## Sm5TlSi2 [I4/mcm]
r2SCAN+rVV10 results
theoretical density: 7.77 g cm⁻³
ΔE vs. competing phases: -20 meV/atom
DOS at the Fermi level: 0.80 per eV per atom

## tetragonal MgTe2Zn [I-42d]
DD-r2SCANH with spin-orbit coupling results
lowest direct band-to-band transition energy minus band gap in DD-r2SCANH: 0.00 eV

## orthorhombic CoLu6O24V5 [F222], (010) slab, on: anion
r2SCAN+U results
energy of adsorption E_ad of H bound to an anion: -2.54 eV

## triclinic K16OsS40Ti15 [P1]
r2SCANh results
calculated VBM–CBM gap: 1.50 eV